Calculated properties

| Compound | Symmetry | System | Functional | Nearest-neighbor distance of Cl in the bulk [angstrom] | Löwdin atomic charge on Cl (bulk) [e] |
|---|---|---|---|---|---|
| Ag | Fm-3m | interstitial Cl at the 1/2⟨110⟩ edge dislocation, Burgers vector 1/2⟨110⟩, line along ⟨112⟩, glide plane (111), one defect per 9.9 Å of line | GGA-PBEsol | 2.44 | -0.40 |